Simulation summary

crystal & space group & system & method & remark & surface energy [J m-2] \\
\hline
Sr3In2P4 (001) surface & #58 & 8.6 Å film & SevenNet-l3i5 (machine-learned potential) & - & 0.72 \\
monoclinic Sr2ScSbO6 (010) surface & - & 8.5 Å film & DFT (r2SCAN) & - & 1.49 \\
Co4PtNi3 (11-20) surface & #160 & 5.1 Å film & MACE-MPA-0 (machine-learned potential) & - & 2.26 \\
Nb2Pd & I4/mcm & (100) surface, 6.3 Å film & MACE-MPA-0 (machine-learned potential) & - & 1.96 \\
NaGeP (11-20) surface & #186 & 9.0 Å film & hybrid DFT (HSE06) & - & 0.76 \\
BaNiGa3 (100) surface & #107 & 6.6 Å film & DFT (r2SCAN) & - & 0.83 \\
LaScAl2O6 (100) surface & #44 & 10.6 Å film & DFT (PBEsol) & doubtful: the cells may differ in a second way, such as a distortion that only some of them made, so their differences needn't come from the stated change & 1.27 \\
Zr2TaGe6 (001) surface & #21 & 13.9 Å film & PET-MAD-S 1.6 (machine-learned potential) & - & 1.45 \\
TiWNi2Si2 & P21/m & (010) surface, 9.0 Å film & HISS & doubtful: it includes the strain energy of another functional's geometry & 2.91 \\
BaCrS2 (100) surface & #129 & 11.4 Å film & hybrid DFT (HSE06) & doubtful: it includes the strain energy of another functional's geometry & 0.58 \\
Sn4SbP2 (10-11) surface & #166 & 10.5 Å film & HISS & doubtful: it includes the strain energy of another functional's geometry & 0.41 \\
V9Cu (010) surface & #65 & 4.0 Å film & DFT (r2SCAN) & - & 2.51 \\
SrMg2F6 (11-20) surface & #162 & 10.5 Å film & PET-MAD-S 1.6+D3(BJ) (machine-learned potential) & - & 0.89 \\
NaPSe3 (010) surface & #12 & 7.7 Å film & GAM & doubtful: it includes the strain energy of another functional's geometry & 0.17 \\
CrTaC2 (110) surface & #123 & 4.3 Å film & r2SCAN+SOC & doubtful: it includes the strain energy of another functional's geometry & 1.85 \\
ZrNiGe (010) surface & #62 & 7.7 Å film & OFR2 & doubtful: it includes the strain energy of another functional's geometry & 2.25 \\
In3AlSb4 & C2/m & (100) surface, 14.0 Å film & hybrid DFT (HSE06) & doubtful: it includes the strain energy of another functional's geometry & 0.37 \\
Ta2Mo5 (101) surface & #139 & 9.4 Å film & EAM (force field) & - & 2.54 \\
Mg4Ag5Sn & P4/mmm & (110) surface, 9.6 Å film & PET-MAD-S 1.6 (machine-learned potential) & - & 0.82 \\
Pt3Ni5 (11-20) surface & #160 & 4.0 Å film & MEAM (force field) & - & 1.89 \\
Cs2PbF2Cl2 & I4/mmm & (100) surface, 9.7 Å film & DFT (r2SCAN) & - & 0.19 \\
Ba2InO3Cl (100) surface & #129 & 4.2 Å film & DFT (r2SCAN) & - & 0.71 \\
CaPd4Ge2 (001) surface & #136 & 7.7 Å film & hybrid DFT (HSE06) & doubtful: it includes the strain energy of another functional's geometry & 1.30 \\
Cs2Li3Br5 (010) surface & #12 & 4.3 Å film & DFT (r2SCAN) & - & 0.15 \\
Ca3AuIn3Ge2 (10-10) surface & #189 & 12.7 Å film & r2SCAN+SOC & doubtful: it includes the strain energy of another functional's geometry & 0.85 \\
SrPtAs & P-6m2 & (11-20) surface, 8.5 Å film & MACE-MPA-0 (machine-learned potential) & - & 0.89 \\
Sr2Ga3 (100) surface & #43 & 13.0 Å film & PET-OMat-S (machine-learned potential) & - & 0.52 \\
C49-TiSi2 (110) surface & - & 17.0 Å film & PET-OMat-S (machine-learned potential) & - & 1.81 \\
Ti3Ta2C4 (001) surface & #12 & 6.5 Å film & DFT (PBEsol) & - & 2.88 \\
Rb2HfCl6 (0001) surface & #148 & 11.6 Å film & N12-SX & doubtful: it includes the strain energy of another functional's geometry & 0.06 \\
ZnMoN2 (11-20) surface & #186 & 4.3 Å film & hybrid DFT (HSE06) & doubtful: it includes the strain energy of another functional's geometry & 1.88 \\
TlAt (001) surface & #225 & 3.5 Å film & PET-MAD-S 1.6 (machine-learned potential) & - & 0.13 \\